First-principles data

Task: estimate the r2SCAN meta-GGA result for the Sc-Ru-Pt-In compound Sc4Ru2PtIn (R-3m, #166).
Answer: electrons per atom (filled shells, Sc 3d) 1.8, band centre from the Fermi level (filled shells, Sc 3d) -2.22 eV, electrons per atom (filled shells, Ru 4d) 7.5, band centre from the Fermi level (filled shells, Ru 4d) -2.00 eV, electrons per atom (filled shells, Pt 5d) 8.9 and band centre from the Fermi level (filled shells, Pt 5d) -4.08 eV